First-principles data

Ag16BiGa7Al8Se32 (I-4), wavelength: 800, thickness: 1000, diameter: 30, bias: 2, gap: own, bands: semilocal
functional: HSEsol, with r2SCAN's spin-orbit correction
computed energy gap of the photodiode's absorbing layer: 1.38 eV

MgMo3S4 (P-1), wavelength: 365, thickness: 1000, diameter: 30, bias: 2, gap: HSE06, bands: semilocal
functional: HSE06, with r2SCAN's spin-orbit correction
computed energy gap of the photodiode's absorbing layer: 1.86 eV

ZrSnO3 (R-3), wavelength: 266, thickness: 1000, diameter: 30, bias: 2, gap: HSE06, bands: semilocal
functional: HSE06, with r2SCAN's spin-orbit correction
computed energy gap of the photodiode's absorbing layer: 3.15 eV